Computed values

crystal	theory	remark	change in enthalpy on reaction, ΔH, at 298 K [eV]
reaction WO2Cl2(g) + 3/2 Si2H6(g) → W(s) + SiCl2(g) + 2 SiO(g) + 9/2 H2(g)	ωB97M(2) with measured sublimation enthalpies	the same calculation in ωB97M-V missed its lab check	2.90
reaction Cu(P(CH3)3)Cp(g) + 1/3 NH3(g) → Cu(s) + CpH(g) + P(CH3)3(g) + 1/6 N2(g)	ωB97M(2) with measured sublimation enthalpies	the same calculation in ωB97M-V missed its lab check	0.46